Simulation summary

H_i in an m-HfO2(010) stack with Mo(110) electrodes on both sides, 3.2 Å deep in the electrode from interface 1, areal density 9.4×10¹³ cm⁻² by DFT-r2SCAN (remark: one site in one model) -> length of the H atom's shortest bond, to Mo 1.85 Å, Bader charge of the H atom -0.55 e